Computed values

## Nd2Li3Ag [R-3m], +2% uniaxial strain along [0001]
PET-OMat-S (machine-learned potential) results
V/N: 23.4 A^3/atom